{"compound": "Hf2CuGe (hafnium copper germanide)", "space_group": "P4/mmm", "method": "MACE-MPA-0 (machine-learned potential)", "shear modulus (VRH average) [GPa]": 45.44, "VRH Young's modulus [GPa]": 121.3, "second-order elastic constant C11 [GPa]": 157.4, "second-order elastic constant C12 [GPa]": 94.21, "second-order elastic constant C13 [GPa]": 106.3, "second-order elastic constant C33 [GPa]": 176.5}